Computed values

MnCl4 in P2/c by r2SCAN + SOC => magnetocrystalline anisotropy constant 0.057 MJ/m³, magnetocrystalline energy 0.041 meV per magnetic atom, magnetization due to electron spin 0.31 T